r2SCAN meta-GGA run on BaSrCu2Sn4 (space group Amm2) finished: CIE 1976 lightness = 75, a* (CIELAB colour) = -1, CIELAB b* (+ yellow, − blue) = 4, CIELAB chroma C* = 4
r2SCAN meta-GGA run on Sc5TaRu6 (space group Cmmm) finished: CIE 1976 lightness = 74, a* (CIELAB colour) = -3, CIELAB b* (+ yellow, − blue) = 1, CIELAB chroma C* = 3